A (010) slab of HgSbTeI (Cm) (4.2 Å thick) was studied in r2SCAN, where its electron affinity (EA) equals 3.5 eV.

Within r2SCAN, a (001) slab of RhPt3In (Cmcm) (3.9 Å thick) is found to have a ⟨d_NN⟩ of 2.698 Å, a vertical distance between the film's topmost and bottommost nuclei of 2.793 Å and a minimum atomic pair distance r_min of 2.619 Å.

Within HISS, B3P2Sb (P3m1) is found to have a calculated largest energy gap near the Fermi level of 0.837 eV and a calculated gap between the highest occupied and lowest unoccupied levels of 0.837 eV.

Co2NiCuAl4 (Amm2) was studied in SG4, where its electronic DOS in a window of about ±0.4 eV centered on the Fermi energy equals 0.498 states/eV per atom.

A (110) slab of Zr4Co (Ibam) (10.9 Å thick) was studied in LDA, where its E_vac − E_F equals 3.4 eV.

Within r2SCAN, an aluminum dopant on a silicon site (Al_Si) in TaVSi (Pnma) (site fraction 1/8) is found to have an a of 6.570 Å, a unit-cell parameter b of 3.367 Å, a c-axis lattice parameter of 7.915 Å, a ⟨d⟩ from the doped site to its 9 NNs of 2.610 Å and a ΔV/V (per-atom volumes) of 0.837 %.

Within r2SCAN+SOC, a neutral N vacancy in Zr6C3N2 (C2/m) (33-atom cell) is found to have an electronic DOS in a window of about ±0.4 eV centered on the Fermi energy of 0.296 states/eV per atom.

A (0001) slab of MoRu2 (P63/mmc) (6.5 Å thick) was studied in WC (remark: doubtful: it includes the strain energy of another functional's geometry), where its surface energy σ equals 2.6 J/m².

Within HSE06, a (010) slab of Pb4SnSe2Te3 (Imm2) (9.5 Å thick) is found to have an electron affinity (EA) of 3.6 eV.

Within rVV10, Mg2MnBr6 (P-31m) is found to have a compression modulus of 23 GPa.

Within PET-MAD-S 1.6 (machine-learned potential), a (111) slab of UGe3 (Pm-3m) (4.8 Å thick) is found to have a surface energy σ of 1.2 J/m².

Rh2WO6 (P42/mnm) was studied in LDA+U, where its electronic DOS in a window of about ±0.4 eV centered on the Fermi energy equals 0.334 states/eV per atom.

Within r2SCAN+rVV10, a sheet of RhPCl2 (P3m1) (3 layers) is found to have a calculated electronic band gap of 0.5 eV.

Within PBEsol, Ag2SiTe3 (Cm) is found to have a volume of 29 Å³ per atom.

Within PBEsol, a (110) slab of ordered Zr0.5Ti0.5Pd (P4/mmm) (10.8 Å thick) is found to have an electronic DOS in a window of about ±0.2 eV centered on the Fermi energy of 1.079 states/eV per atom.

Within PBEsol, the (110) surface of LaSO (Cmce) (5.4 Å film) is found to have an ionization energy of 4.0 eV.

A silicon dopant on a gallium site (Si_Ga) (site 6 of 7) in Ga7AlP2As6 (R3m) (site fraction 1/21) was studied in PBEsol (remark: doubtful: it relaxed to a cell whose proportions differ from the given one's by over 8%), where its energy of substitution equals 1.3 eV.

BaHfAs2O8 (C2/m) was studied in mBEEF (remark: doubtful: it includes the strain energy of another functional's geometry), where its formation energy per atom equals -2.5 eV atom⁻¹.

An iron dopant on a copper site (Fe_Cu) in NbIr2Cu (I4/mmm) (with 20% iron) was studied in PBEsol, where its electronic DOS in a window of about ±0.4 eV centered on the Fermi energy equals 0.695 states/eV per atom, its spin polarization near the Fermi level equals -7.06 %, its total spin magnetic moment of the cell equals 2.655 μB and its maximum local spin moment equals 2.409 μB.

Within LDA, Mn2Au10AlIn (I4/mmm) is found to have an electronic DOS in a window of about ±0.4 eV centered on the Fermi energy of 0.479 states/eV per atom, a spin polarization near the Fermi level of -34.64 % and a maximum local spin moment of 4.011 μB.

Within PBEsol, a (010) slab of In5NP3As (Cm) (8.1 Å thick) is found to have an electron affinity (EA) of 4.3 eV.

A (100) slab of Cr8N (P42/mnm) (12.4 Å thick) was studied in LDA, where its electronic DOS in a window of about ±0.2 eV centered on the Fermi energy equals 1.029 states/eV per atom.

LaYGa2 (P4/mmm) was studied in r2SCAN, where its formation energy per atom equals -0.7 eV atom⁻¹.

InGa3Al8As12 (Cm) was studied in PET-OMAD-S (machine-learned potential), where its compression modulus equals 65 GPa.

Within MACE-MPA-0+D3(BJ) (machine-learned potential), a (111) slab of Rb2ReCl6 (Fm-3m) (17.2 Å thick) (remark: not the ground state) is found to have a surface energy σ of 0.2 J/m².

Within r2SCAN, Ge substituting for Co in B2 CoGa (Pm-3m) (1 in 16) (remark: doubtful: the cells may be in different spin or electronic states, so their differences needn't come from the stated change) is found to have an energy of substitution of 1.8 eV.

Within HISS, a (110) slab of Rh3Pd (P4/mmm) (5.7 Å thick) is found to have an electronic DOS in a window of about ±0.2 eV centered on the Fermi energy of 0.747 states/eV per atom.

Within r2SCAN+SOC, a (10-10) slab of Hf6PtSe2 (P-62m) (6.4 Å thick) is found to have a calculated electronic band gap of 0.0 eV.

Within r2SCAN, a (001) slab of Ni3Cu4 (C2/m) (10.4 Å thick) is found to have a total magnetic moment per atom of 0.2 μB/atom.

Cu4CrFeSn2S8 (I-4m2) was studied in N12, where its total magnetic moment per atom equals 0.5 μB/atom.

ordered Ag4Al1.5Ga1.5 (Pm) was studied in BEEF-vdW (remark: doubtful: it includes the strain energy of another functional's geometry), where its formation energy per atom equals 0.0 eV atom⁻¹.

Within r2SCAN+rVV10, N substituting for F in Sr5Pb3F (Fmmm) (1 in 4) is found to have an energy of substitution of 6.1 eV.